Q: What does ωB97M-V//r2SCAN+rVV10 give for HfCl4 adsorbed on a full inhibitor layer of (3-aminopropyl)triethoxysilane (bound by APTES + H* → SiC7H18NO2* + C2H6O; 1.4 per nm²) on amorphous SiO₂ surface with an OH density of 4.1 nm⁻² (supercell area of 1.45 nm²) (remark: not checked against measurements; one patch of a glass that a learned potential made; the slab has a lower form)?
A: The molecular adsorption energy, E(surface + molecule) − E(surface) − E(molecule) is -1.01 eV.

Task: estimate the scalar-relativistic PBE0 result for a single gas-phase pair of neutral Cd and Ir atoms (lowest state identified, atoms colliding head-on, vs. initial relative kinetic energy) (remark: not checked against measurements; lacks spin-orbit coupling, which matters here).
Answer: r_min(E = 1 eV) 2.116 angstrom, r_min(E = 3 eV) 1.979 angstrom, r_min(E = 10 eV) 1.764 angstrom, r_min(E = 30 eV) 1.517 angstrom and r_min(E = 100 eV) 1.237 angstrom

Task: estimate the transition-state theory on HSE06-D3(BJ)//r2SCAN+rVV10 result for MoO2Cl2 adsorbed on a full inhibitor layer of HCOOH (bound by HCOOH + NH2* → CHO2* + NH3; 4.3 per nm²) on NH₂/NH-terminated amorphous Si₃N₄ (4.3 NH₂/nm², 4.3 NH/nm²) (supercell area of 1.16 nm²) (remark: not checked against measurements; one patch of a glass that a learned potential made; the slab has a lower form; with estimated vibrations).
Answer: kB T² d ln k_des/dT for molecular desorption at 400 °C 0.94 eV, base-10 logarithm of the rate constant for desorption of the intact molecule in s⁻¹ at 250 °C 8.2, base-10 logarithm of the rate constant for desorption of the intact molecule in s⁻¹ at 400 °C 10.2 and base-10 logarithm of the rate constant for desorption of the intact molecule in s⁻¹ at 550 °C 11.5

Q: What does HSE give for a phosphorus-for-hafnium substitution (PHf) in m-HfO₂?
A: The nearest-neighbor P-O distance (charge state +1) is 1.53 angstrom, the off-center displacement of P (charge state +1) is 0.67 angstrom, the nearest-neighbor P-O distance (charge state -1) is 1.63 angstrom and the off-center displacement of P (charge state -1) is 0.59 angstrom.

Task: estimate the a collision-limit estimate on ωB97M-V//PBE0-D3(BJ) result for the gas-phase reaction [Al(NMe2)3]2 → 2 Al(NMe2)3 (remark: not checked against measurements).
Answer: maximum possible log10 k∞ at 200 °C, k∞ in s⁻¹ -2.2, maximum possible log10 k∞ at 300 °C, k∞ in s⁻¹ 1.7 and maximum possible log10 k∞ at 400 °C, k∞ in s⁻¹ 4.3

Q: What does harmonic transition-state theory on r2SCAN+rVV10//rev-vdW-DF2 give for the conversion of Ta(NH₃)Br₃* to Ta(HBr)(NH₂)Br₂* on N-terminated ε-TaN(101̄1) (remark: the same calculation in rev-vdW-DF2 missed its lab check on barriers; only an estimate, as no saddle converged)?
A: The log₁₀ of the forward rate constant kf (s⁻¹) at 200 °C is -7.5, the log₁₀ of the forward rate constant kf (s⁻¹) at 300 °C is -4.1, the log₁₀ of the forward rate constant kf (s⁻¹) at 400 °C is -1.6 and the log10 kr (s⁻¹) for the reverse reaction at 300 °C is 9.5.

Q: What does rev-vdW-DF2 give for cyclo[CH(SiCl)CHCHCHCH] on Ru/Si-terminated CsCl-type RuSi(110)?
A: The smallest bond length between Si of the adsorbate and Ru of the surface is 2.43 angstrom, the shortest silicon-silicon bond from adsorbate to surface is 2.59 angstrom, the smallest bond length between C of the adsorbate and Ru of the surface is 2.28 angstrom, the chlorine–silicon bond length in the adsorbate is 2.11 angstrom, the silicon–carbon bond length in the adsorbate is 1.97 angstrom and the maximum C–C bond distance in the adsorbate is 1.52 angstrom.

Task: estimate the r²SCAN result for Au5 Sn1 in R32, rhombohedral (cell and coordinates from the r²SCAN meta-GGA).
Answer: average Fermi velocity 11.0 ×10⁵ m/s

Q: What does rev-vdW-DF2 give for the O-transfer step from adsorbed HCO to the Ir(111) surface, HCO* → CH* + O* (remark: this method missed its lab check)?
A: The activation energy from the adsorbed reactant is 1.42 eV.

Task: estimate the DFT-LDA result for rutile TiO2 with 2 Sc for Ti and 2 Ta for Ti in 8 formula units (lowest arrangement found, stress-free, space group Imma, the ideal rutile cell's axes a ≤ b, single domain at 0 K and fixed strain) (remark: the same calculation in r2SCAN+rVV10 missed its lab check; a very soft mode makes the permittivity uncertain along one axis; functionals disagree on whether it's polar; undoped rutile TiO2 comes out much too soft).
Answer: lowest principal value of the static dielectric constant κ 36.9, principal static dielectric constant ε2 (ε1 ≤ ε2 ≤ ε3) 66.0 and static dielectric constant εs (largest principal component) 417

Task: estimate the PBE0-D3(BJ)//ωB97X-D3(BJ) result for the reactant complex of the gas-phase reaction HfCp2Cl2 + SiH(NH2)3 → HfHCp2Cl + SiCl(NH2)3 (singlet; second reactant: a molecular model of a hydride on nitride; surface modeled: silicon nitride) (remark: not checked against measurements).
Answer: ΔH_298 with respect to the isolated reactants -23.8 kJ/mol

Task: estimate the RPBE//rev-vdW-DF2 result for the reaction CH2CH* → CH2C* + H* on Si-terminated C49-TiSi2(021) (axes a < c < b) (remark: not checked against measurements).
Answer: energy change of the surface reaction, each species adsorbed on its own 0.27 eV

Task: estimate the HSE06-D3(BJ)//r2SCAN+rVV10 with a CCSD(T) cluster correction result for the etch step (*Si)GeCl3 + H2O(g) → *SiH + GeCl3(OH)(g) (H2O breaking the last Ge-Si back bond) on slab of Si(111) whose top-layer atoms are each capped with one H (in-plane cell area of 1.15 nm²) (remark: not checked against measurements).
Answer: adsorption energy of the pre-reaction complex (negative if exothermic) -0.20 eV, E_rxn (non-interacting products minus non-interacting reactants) 0.63 eV, E(adsorbed products) − E(separated reactants) 0.26 eV and energy required to desorb the volatile reaction product 0.37 eV

Task: estimate the r²SCAN result for an O atom (bonded to 1 Ga and 2 Zn; to 2 Ga and 2 Zn without the defect; 3.23 Å from the defect) at an O vacancy (charge +2; the missing O was bonded to 2 Ga and 1 Zn; nearest metals Zn at 2.6 Å, Ga at 2.9 Å, Ga at 3.0 Å, Ga at 3.1 Å and Ga at 3.2 Å) in non-crystalline Ga-Zn oxide of metal composition Ga:Zn = 2:1 (remark: not checked against measurements; a learned potential made the glass; without the cell's charged background, about 0.2 eV higher per unit of positive charge; with the core hole its sign may differ).
Answer: initial-state O 1s core-level shift (CLS) from the mean O binding energy in the defect-free film -0.05 eV and initial-state oxygen 1s core-electron binding energy minus that of the same atom without the defect -0.11 eV

Q: What does r²SCAN give for an O atom (bonded to 2 In and 2 Zn; 3.84 Å from the defect) at interstitial H (charge +1; as a hydroxyl; nearest metals Ga at 2.3 Å, Ga at 2.7 Å, In at 2.8 Å, Zn at 2.9 Å and In at 3.0 Å) in a-InGaZnO₄ (cooling rate 3 K/ps) (remark: such values missed their lab check; a learned potential made the glass; includes a lasting rearrangement of the glass)?
A: The ¹⁷O NMR quadrupolar coupling parameter C_Q is 2.30 MHz and the asymmetry ηQ of the quadrupole coupling tensor is 0.78.

Q: What does RPBE//rev-vdW-DF2 give for CH₃NC(ads) → CH₃N(ads) + C(ads) on Mo(321) (remark: not checked against measurements)?
A: The energy change of the surface reaction, each species adsorbed on its own is -0.60 eV.